First-principles data

Formula & Case & Theory & Remark & Quadrupole coupling C_Q of ⁶⁷Zn [MHz] & Field-gradient asymmetry η \\
\hline
low-density amorphous structure of InGaZnO4 at 5.53 grams per cubic centimetre & Zn atom (bonded to 4 O; to 5 O without the defect; 2.18 Å from the defect) at an O vacancy (charge 0; the missing O was bonded to 1 In, 1 Ga and 2 Zn; nearest metals In at 1.9 Å, Zn at 2.0 Å, Zn at 2.2 Å, Ga at 2.3 Å and Zn at 3.6 Å) & r²SCAN & such values missed their lab check; a learned potential made the glass; the sign means little, as η is near 1 & -14.5 & 0.92 \\